SnSiCS, sheet, bilayer, parallel stacking, Sn over Sn by LAK (remark: doubtful: the gap is so narrow that the bands may be crossed or inverted) -> calculated minimum direct energy gap 0.340 eV
trigonal ordered SbTa<sub>0.5</sub>Nb<sub>0.5</sub>C<sub>2</sub> (P3m1), (1+1) SL by vdW-DF2 (remark: doubtful: it includes the strain energy of another functional's geometry) -> ΔH<sub>f</sub> 0.5 eV/atom
Ti2TaCrC2 (P63/mmc) by DFT (PBEsol) -> N(E) within ~0.4 eV of E<sub>F</sub> 0.531 states/eV per atom, spin polarization ratio near the Fermi energy 3.27 %, maximum site-projected spin moment 2.190 Bohr magnetons
MoTe<sub>2</sub>, sheet, bilayer, parallel stacking, Te over Te by rev-vdW-DF2 -> electron affinity 4.0 eV
Zn2PBr, sheet, two layers, turned 180°, Br over Zn by HSE06 hybrid DFT -> calculated electronic band gap 0.9 eV
triclinic ZrBr<sub>2</sub>Cl<sub>2</sub> (P-1), (1+1) SL by PET-OMAD-S+D3(BJ) (machine-learned potential) -> atomic volume 28 Å^3/atom
Bi<sub>2</sub>Se<sub>2</sub>Te, sheet by HSE06@PBE -> ionization energy 6.2 eV
B31 RhSi by DFT (PBEsol) -> calculated electronic band gap 0.0 eV
hexagonal HfGe (P6<sub>3</sub>/mmc) by SCAN (remark: doubtful: it includes the strain energy of another functional's geometry) -> ΔH<sub>f</sub> -0.5 eV/atom
tetragonal ordered InP<sub>0.5</sub>Sb<sub>0.5</sub> (P-4m2) by PET-MAD-S 1.6+D3(BJ) (machine-learned potential) -> Voigt–Reuss–Hill shear modulus 24.12 GPa, isotropic Young's modulus in the Voigt–Reuss–Hill (VRH) scheme 63.05 GPa, elastic constant C<sub>11</sub> 92.22 GPa, elastic constant C<sub>12</sub> 26.95 GPa, elastic constant C<sub>13</sub> 43.66 GPa, elastic constant C<sub>33</sub> 76.81 GPa
monoclinic TiTaWVC<sub>2</sub> (Pm), (2+2) SL by r2SCAN meta-GGA -> avg. distance from Ta to its 3 NNs 2.142 Å, avg. distance from W to its 3 NNs 2.112 Å
lonsdaleite Ge by revPBE -> calculated electronic band gap 0.0 eV
tetragonal ordered SrZr<sub>0.5</sub>Ti<sub>0.5</sub>O<sub>3</sub> (P4/mmm), (1+1) SL by SevenNet-0 (machine-learned potential) -> atomic volume 14 Å^3/atom
trigonal ordered In<sub>0.5</sub>Ga<sub>0.5</sub>BPSb (P3m1), (1+1) SL by PBE+D3 -> orientationally averaged effective hole mass (harmonic average) 0.258 m0
CaCl<sub>2</sub>, sheet, bilayer, parallel stacking, Cl over Cl by optB88-vdW -> electron affinity 2.7 eV
rhombohedral PbSnSTe (R3m) by DFT (PBEsol) -> length of lattice vector a 4.311 Å, c lattice constant 21.03 Å, mass per unit volume 7.148 g/cm^3, mean nearest-neighbor separation 2.975 Å, avg. distance from Te to its 6 NNs 3.158 Å